Computed values

crystal & symmetry & case & method & remark & volume [Å³/atom] \\
\hline
TaAgPtNi & I-4m2 & - & PET-OMat-S (machine-learned potential) & - & 15 \\
YMnCoGe$_2$ & F222 & - & PBEsol & - & 16 \\
CdAl$_2$SeTe$_3$ & P1 & - & HISS+SOC & - & 31 \\
ordered HgTe$_{0.75}$S$_{0.25}$ & P-43m & - & SOGGA11 & - & 36 \\
SrMgScPt$_2$ & I-4m2 & - & BLYP & - & 24 \\
trigonal Nb2 Re1 S8 Zr1 & P3m1 & -0.8% biaxial strain parallel to (0001) & HSE06+D3(BJ) & doubtful & 18 \\
InAlBP$_3$ & Cm & +1.2% strain applied along the [010] axis & PET-MAD-S 1.6 (machine-learned potential) & - & 19 \\
ordered MoGe$_{0.25}$Sn$_{0.75}$ & P-6m2 & - & HISS+SOC & - & 18 \\
rhombohedral double perovskite Ba$_2$BiTaO$_6$ & - & +2% (10-10) biaxial strain & PET-OMat-S (machine-learned potential) & - & 16 \\
Pt2SiGe2 & Cm & - & PBEsol & - & 18 \\
BaCuIn3 & Pm-3m & - & SevenNet-0 (machine-learned potential) & - & 29 \\
Mn$_7$Pd & Im-3m & - & LAK & - & 17 \\